DFT results

## an O vacancy with added F near the interface of amorphous La2O3 on amorphous SiO2, 6.1 Å into the amorphous La2O3 from interface 1
HSE results
remark: one site in one model; includes a wider rearrangement of the stack; involves a charge at which the stack's own anions bond to each other; this method missed its lab check
transition level above valence band of amorphous La2O3 (+3/+1): 1.37 eV

## V_O near the a-La2O3/a-HfO2 interface, 5.2 Å from interface 2 in a-HfO2, coordinated by 3 Hf
HISS results
remark: one site in one model; the glass itself may hold the carrier; not converged with the cell's size; the same calculation in HSE06 missed its lab check
transition level above valence band of amorphous La2O3 (0/-1): 4.65 eV